According to r²SCAN, the (1 0 0) surface of cubic Li6Ta3Cl13 (lithium tantalum chloride) (Fm-3m) has a surface energy of 0.06 J/m². According to r²SCAN, tetragonal SrAu5Al2As (strontium gold aluminum arsenide) (P4/mmm) has a density of 9.62 g/cm³, an energy above competing phases of 179 meV/atom, a cohesive energy of 3.61 eV/atom and a states at Fermi level of 0.26 per eV per atom. At the r²SCAN level, monoclinic GeTaO4 (Cc) shows a volume of 11.7 Å³ per atom. According to r2SCAN+rVV10, orthorhombic LaAgMgSe3 (lanthanum silver magnesium selenide) (Pnma) has a volume of 23.2 Å³ per atom. According to r2SCAN+rVV10, hexagonal TiWS4 (titanium tungsten sulfide) (P63/mmc) has a formation energy of -1.18 eV per atom. According to PBEsol+DMFT at 600 K with a fixed double counting, rhombohedral Pd15P2 (palladium phosphide) (R-3) has a magnetic ions' share of the states at the poorer edge of the gap by DMFT, taken as 0 if there is no gap or a wide band sets it of 0.00 %. At the r2SCAN+rVV10 level, orthorhombic ZrRuP2 (zirconium ruthenium phosphide) (Pbcn) shows a calculated band gap of 0.00 eV. At the r²SCAN level, the (1 0 -3) surface of monoclinic V8WGe (vanadium tungsten germanide) (P2/m) shows a surface energy of 2.66 J/m².